First-principles data

* the gas-phase dissociative electron attachment e⁻ + SiCl3(NH2) → SiCl2(NH2) + Cl⁻: ωB97M-V//ωB97X-D3(BJ) (remark: not checked against measurements) 0 K thermochemical threshold energy 1.25 eV
* gas-phase DEA pathway of RuI(CO)4 with RuI(CO)3⁻ as the ionic fragment and CO as the neutral fragment: PBE0-D3(BJ)//ωB97X-D3(BJ) (remark: not checked against measurements) 0 K thermochemical threshold energy -1.58 eV
* the gas-phase dissociative ionization e⁻ + BF(OH2) → BF⁺ + H2O + 2 e⁻: ωB97M-V//ωB97X-D3(BJ) (remark: not checked against measurements; the neutral has a lower form) 0 K thermochemical threshold energy 11.13 eV
* gas-phase dissociative ionization e⁻ + CH2FCH=CH2 → allyl⁺ + F + 2 e⁻, parent molecule: 3-fluoropropene, allyl: allyl radical: PBE0-D3(BJ)//ωB97X-D3(BJ) 0 K thermochemical threshold energy 12.19 eV
* gas-phase DEA pathway of Ni(CO)(N2) with Ni(CO)⁻ as the ionic fragment and N2 as the neutral fragment: B2GP-PLYP-D3(BJ)//ωB97X-D3(BJ) (remark: not checked against measurements) 0 K thermochemical threshold energy 0.60 eV
* gas-phase ion-pair dissociation e⁻ + ZrClBr2 → ZrBr2⁺ + Cl⁻ + e⁻: B2GP-PLYP-D3(BJ)//ωB97X-D3(BJ) (remark: not checked against measurements) 0 K thermochemical threshold energy 8.87 eV
* dissociative electron attachment to gas-phase SiOI2 yielding SiI2⁻ + O: CCSD(T)//ωB97X-D3(BJ) (remark: not checked against measurements) 0 K thermochemical threshold energy 3.71 eV
* dissociative electron capture by gaseous CoClBr to give CoCl + Br⁻: r²SCAN-D4//ωB97X-D3(BJ) (remark: not checked against measurements) 0 K thermochemical threshold energy 0.47 eV
* dissociative electron capture by gaseous IrI(CO) to give Ir(CO) + I⁻: r²SCAN-D4//ωB97X-D3(BJ) (remark: not checked against measurements; a ground state's spin is unsure) 0 K thermochemical threshold energy -0.56 eV
* gas-phase electron–HSO2 collision process yielding the SO2⁺ fragment ion, a neutral H atom and 2 free electrons: PBE0-D3(BJ)//ωB97X-D3(BJ) (remark: not checked against measurements) 0 K thermochemical threshold energy 13.15 eV
* gas-phase ion-pair formation e⁻ + AsHMe2 → AsHMe⁺ + CH3⁻ + e⁻: PBE0-D3(BJ)//ωB97X-D3(BJ) (remark: not checked against measurements) 0 K thermochemical threshold energy 11.29 eV
* the gas-phase dissociative electron attachment e⁻ + NCl → N + Cl⁻: PBE0-D3(BJ)//ωB97X-D3(BJ) (remark: not checked against measurements) 0 K thermochemical threshold energy -0.52 eV
* ionizing collision of an electron with a free IF4 molecule producing IF3 + F⁺ + 2e: B2GP-PLYP-D3(BJ)//ωB97X-D3(BJ) (remark: not checked against measurements) 0 K thermochemical threshold energy 19.19 eV
* the gas-phase dissociative electron attachment e⁻ + TaF2Cl2 → TaF2Cl + Cl⁻: B2GP-PLYP-D3(BJ)//ωB97X-D3(BJ) (remark: not checked against measurements) 0 K thermochemical threshold energy 0.72 eV
* gas-phase ion-pair formation e⁻ + InHMeCl → InHMe⁺ + Cl⁻ + e⁻: r²SCAN-D4//ωB97X-D3(BJ) (remark: not checked against measurements) 0 K thermochemical threshold energy 6.98 eV
* dissociative electron capture by gaseous RuClBr to give RuBr + Cl⁻: B2GP-PLYP-D3(BJ)//ωB97X-D3(BJ) (remark: not checked against measurements) 0 K thermochemical threshold energy 0.31 eV
* the gas-phase dissociative electron attachment e⁻ + CH2FCN → CHFCN + H⁻, parent molecule: fluoroacetonitrile: PBE0-D3(BJ)//ωB97X-D3(BJ) (remark: not checked against measurements) 0 K thermochemical threshold energy 3.10 eV
* gas-phase DEA pathway of Sc(SH)2 with Sc(SH)⁻ as the ionic fragment and SH as the neutral fragment: PBE0-D3(BJ)//ωB97X-D3(BJ) (remark: not checked against measurements) 0 K thermochemical threshold energy 2.79 eV
* gas-phase dissociative ionization e⁻ + InMe(AsH3) → In(AsH3) + CH3⁺ + 2 e⁻: B2GP-PLYP-D3(BJ)//ωB97X-D3(BJ) (remark: not checked against measurements) 0 K thermochemical threshold energy 12.01 eV
* gas-phase dissociative ionization e⁻ + GaH(OMe)2 → GaH(OMe) + OCH3⁺ (rearranged) + 2 e⁻: r²SCAN-D4//ωB97X-D3(BJ) (remark: not checked against measurements) 0 K thermochemical threshold energy 11.04 eV
* the gas-phase dissociative electron attachment e⁻ + Se(SiMe3)Cl → SeCl + SiMe3⁻: CCSD(T)//ωB97X-D3(BJ) (remark: not checked against measurements) 0 K thermochemical threshold energy 2.47 eV
* gas-phase electron-impact dissociative ionization e + GeCl2(OH) → GeCl2⁺ + OH + 2e: CCSD(T)//ωB97X-D3(BJ) (remark: not checked against measurements) 0 K thermochemical threshold energy 12.38 eV
* gas-phase dissociative electron attachment e⁻ + 2-C4F8 → CF3CFCF⁻ + CF3, parent molecule: (E)-octafluoro-2-butene: PBE0-D3(BJ)//ωB97X-D3(BJ) (remark: not checked against measurements) 0 K thermochemical threshold energy 1.67 eV
* gas-phase ion-pair dissociation e⁻ + RhH(PF3)2 → Rh(PF3)2⁺ + H⁻ + e⁻: B2GP-PLYP-D3(BJ)//ωB97X-D3(BJ) (remark: not checked against measurements) 0 K thermochemical threshold energy 9.78 eV
* dissociative electron capture by gaseous ZnCl2(NH3) to give ZnCl(NH3) + Cl⁻: B2GP-PLYP-D3(BJ)//ωB97X-D3(BJ) (remark: not checked against measurements) 0 K thermochemical threshold energy 1.09 eV
* the gas-phase dissociative ionization e⁻ + GeMe3(NC4H8) → GeMe2(NC4H8)⁺ + CH3 + 2 e⁻, ligand: pyrrolidino: ωB97M-V//ωB97X-D3(BJ) (remark: not checked against measurements) 0 K thermochemical threshold energy 8.88 eV
* gas-phase dissociative ionization e⁻ + SnH2Et2 → SnHEt2 + H⁺ + 2 e⁻: B2GP-PLYP-D3(BJ)//ωB97X-D3(BJ) (remark: not checked against measurements) 0 K thermochemical threshold energy 16.71 eV
* gas-phase dissociative ionization e⁻ + IrCp(CO)(NMe3) → IrCp(NMe3) + CO⁺ + 2 e⁻: r²SCAN-D4//ωB97X-D3(BJ) (remark: not checked against measurements) 0 K thermochemical threshold energy 16.95 eV
* gas-phase ion-pair formation e⁻ + SiF3(NMe2) → SiF3⁻ + NMe2⁺ + e⁻: CCSD(T)//ωB97X-D3(BJ) (remark: not checked against measurements; a ground state's spin is unsure; the ion is taken intact, though it has a lower isomer) 0 K thermochemical threshold energy 11.16 eV
* the gas-phase dissociative electron attachment e⁻ + Hacac → CH3C(CH)OH + CH3CO⁻, parent molecule: acetylacetone (enol): CCSD(T)//ωB97X-D3(BJ) (remark: not checked against measurements) 0 K thermochemical threshold energy 4.25 eV
* the gas-phase dissociative electron attachment e⁻ + WO2H2 → WO2H⁻ + H: r²SCAN-D4//ωB97X-D3(BJ) (remark: not checked against measurements; a ground state's spin is unsure) 0 K thermochemical threshold energy 1.35 eV
* gas-phase ion-pair formation e⁻ + ZnMe(GeH3) → ZnMe⁺ + GeH3⁻ + e⁻: r²SCAN-D4//ωB97X-D3(BJ) (remark: not checked against measurements) 0 K thermochemical threshold energy 8.67 eV